DFT results

1. MoReTe4 [Cm], -1% uniaxial strain along [010]: PBE+D3(BJ) a 14.31 Å, lattice constant b 3.355 Å, c-axis lattice parameter 6.211 Å, mass density 8.971 g cm⁻³, average nearest-neighbor distance 2.690 Å, minimum distance from Re to its nearest neighbors 2.654 Å